With PBEsol, we obtain for ordered Mg0.25Cd0.25Zn0.5Te (space group R3m) a θD from elastic constants of 191.4 K. Calculations on MoZnSb (space group I4mm) with PBEsol yield a θD from elastic constants of 392.5 K. Calculations on Pd4AgAu3 (space group R-3m) with EAM (force field) yield a θD from elastic constants of 215.8 K. Calculations on MgHgZn2Te4 (space group I-4) with PBEsol yield a θD from elastic constants of 183.3 K. Calculations on Zr4CN2O (space group P2/m) with PBEsol yield a θD from elastic constants of 642.4 K. Calculations on MoGeO2 (space group C2/m) with PBEsol (remark: doubtful: it relaxed to a cell whose proportions differ from the given one's by over 8%) yield a θD from elastic constants of 498.8 K. Calculations on Cu2AgVTe4 (space group P-42m) with PBEsol yield a θD from elastic constants of 175.4 K and a hole eff. mass (directional harmonic avg.) of 0.397 m₀. With r2SCAN, we obtain for LaGdCo6B4 (space group P6/mmm) (remark: doubtful) a θD from elastic constants of 565.5 K. With PBEsol, we obtain for Ca2AgCd (space group Fm-3m) a θD from elastic constants of 213.6 K. With PET-OMAD-S (machine-learned potential), we obtain for ordered In0.4Ga0.4Al0.2Sb (space group Imm2) a θD from elastic constants of 216.9 K. With PBEsol, we obtain for TlCdPCl6 (space group P312) a θD from elastic constants of 145.5 K. Calculations on Ca3MgSe4 (space group Imm2) with MACE-MPA-0 (machine-learned potential) yield a θD from elastic constants of 229.2 K. With PBEsol, we obtain for YZr2Ni (space group P4mm) a θD from elastic constants of 287.4 K. Calculations on ordered Ta0.75Nb0.25AsS (space group Pm) with PBEsol yield a θD from elastic constants of 316.2 K. Calculations on BaSnTe2 (space group P4/mmm) with PBEsol yield a θD from elastic constants of 174.1 K. Calculations on KZrO3 (space group C2/m) with PBEsol yield a θD from elastic constants of 443.1 K.